Task: estimate the PBEsol + Kubo-Greenwood result for antisite mixing between the sublattices of Al3Ti (titanium trialuminide) (I4/mmm) (D0_22 structure, long-range order parameter S = 0.89 (S = 1 fully ordered, S = 0 random), ferromagnetic initial moments, static lattice, direction-averaged, two-current model) (remark: not checked against measurements; spin mixing could raise it; relaxed without spin).
Answer: residual resistivity ρ_0 104 uOhm cm

Task: estimate the r2SCAN result for substitutional V on the Ni site in amorphous Ni55W45 (mean value over the sites sampled) (remark: a learned potential made the glass).
Answer: Bader charge of V 0.88 e, Bader atomic volume of V 9.7 Å3, magnetic moment of V 0.3 μ_B and nearest-neighbor distance of V 2.37 Å

Task: estimate the HSE06 on r²SCAN geometries result for a Zn atom (bonded to 4 O at 1.91 to 2.26 Å) in amorphous gallium zinc oxide with an atomic Ga:Zn ratio of 1:2 (defect-free quenched configuration #5) (remark: such values missed their lab check; a learned potential made the glass).
Answer: nuclear quadrupole coupling constant C_Q of ⁶⁷Zn 33.4 MHz

Task: estimate the r2SCAN result for an O atom (bonded to 3 In; 3.11 Å from the defect) (the higher in shift of 2 such) at an O vacancy with one H 2.6 Å away (charge -1; as H on metal; the missing O was bonded to 1 In, 1 Ga and 1 Zn; the metals nearest to the vacant site are In at 1.5 Å, Ga at 1.6 Å, Ga at 2.6 Å, Ga at 3.5 Å and Ga at 3.6 Å) in InGaZnO4 with an amorphous structure (remark: not checked against measurements; a learned potential made the glass; the structure isn't a minimum in HSE06; metals trap two of the electrons, and in HSE06 such forms are almost never as stable as charge +1; without the cell's charged background, about 0.2 eV higher per unit of positive charge; with the core hole its sign may differ).
Answer: initial-state O 1s core-level binding energy shift relative to the O average in the defect-free film -0.50 eV and initial-state ΔBE(O 1s) vs. the same atom without the defect -0.08 eV

Task: estimate the r2SCAN result for an ordered alloy with Cd substituting for 1 of 16 Mo atoms in Mo (molybdenum) (Im-3m) (uncharged Mo15Cd ordered cell, symmetry Pm-3m, pulled along [100] under uniaxial stress).
Answer: ΔV/V_0 at 12.5% tensile strain 4.2 %, ΔV/V_0 at 13.8% tensile strain 4.3 % and ΔV/V_0 at 15% tensile strain 4.5 %

Q: What does r2SCAN give for Pca2₁ ZrO2 with 6.25% Sn on the cation sites ((001) epitaxial film, -2% biaxial strain, alloy modeled by one Zr30Sn2O64 SQS) (remark: not checked against measurements)?
A: The mean strain-clamped static permittivity, electronic plus ionic is 23.7, the static dielectric constant normal to the film at fixed strain is 26.7, the ε_∞ (mean) is 5.02, the ε_a at fixed strain (static, long axis) is 20.2, the κ along b (static, fixed strain) is 24.4 and the static k value along the polar c axis at fixed strain is 26.7.

Task: estimate the r²SCAN ΔSCF result for the Cu_{Ga}–S_{As} complex in GaAs (gallium(III) arsenide) (charge -1, atom: S with 1 Cu at 2.35 Å and 3 Ga at 2.42 Å, part of the defect) (remark: such values missed their lab check, which had only other elements; one k-point can split like atoms by about 0.3 eV).
Answer: S 2p XPS chemical shift vs. S on the As site (q = +1) -0.62 eV, S 2p BE shift due to initial-state effects, relative to the S-on-As defect at q = +1 -0.71 eV and final-state screening term in ΔE_B(S 2p) relative to S_As(q = +1) 0.09 eV

Task: estimate the RPBE at r²SCAN's lattice result for C on Al's site next to C on Al's site in α-Al2O3 (R-3c) (charge +4, Ci symmetry, local vibrational mode: the 3rd highest of 6, shared by the defect's C and C) (remark: its lab check passed, but had no case like this).
Answer: harmonic vibrational frequency 1295 cm⁻¹

Q: What does r2SCAN give for an O atom (bonded to 2 Ga and 1 Zn; 3.46 Å from the defect) at interstitial H (charge -1; as a hydroxyl; nearest metals Zn at 2.3 Å, Zn at 2.4 Å, Ga at 2.5 Å, Ga at 2.6 Å and Zn at 2.7 Å) in amorphous mixed oxide of indium, gallium and zinc in the atomic proportions 2:3:1 (remark: not checked against measurements; a learned potential made the glass; metals trap two of the electrons, and in HSE06 such forms are almost never as stable as charge +1; without the cell's charged background, about 0.2 eV higher per unit of positive charge; with the core hole its sign may differ)?
A: The initial-state O 1s core-level binding energy shift relative to the O average in the defect-free film is 0.17 eV and the initial-state ΔBE(O 1s) vs. the same atom without the defect is -0.11 eV.

Task: estimate the ωB97X-D3(BJ) result for the reactant complex (RC) of the oxidative addition Pt(CH3)2(CO)(g) + HI(g) → PtH(CH3)2I(CO)(g) (spin-zero state).
Answer: S − S(separated reactants) at 298 K and 1 bar -144.7 J/(mol K) and sum of Hirshfeld charges on the atoms of the first reactant -0.20 e

Q: What does binary-encounter-Bethe (BEB) theory on G0W0 levels//ωB97X-D3(BJ) give for gaseous InMe(nPr) (name: methyl(propyl)indium) (remark: this method missed its lab check)?
A: The maximum total electron ionization cross section σ_max is 17.5 Å².

Task: estimate the RPBE result for O diffusion along the coincidence interface of Cu(111) with Al-terminated α-Al2O3(0001) (matched at 13:4 surface cells, rotated by 13.9°, Al2O3 strained by -4.2% and -4.2%) (remark: the same calculation in r2SCAN missed its lab check; an idealized interface; the cell's two interfaces act on each other across the thin layer).
Answer: [-101] diffusion activation energy, migration plus any defect formation 1.91 eV, [1-21] diffusion activation energy, migration plus any defect formation 1.91 eV, activation energy in the easiest direction minus the bulk value 1.44 eV and activation energy of the triple product sδD_gb minus that of bulk diffusion (easiest direction) -1.33 eV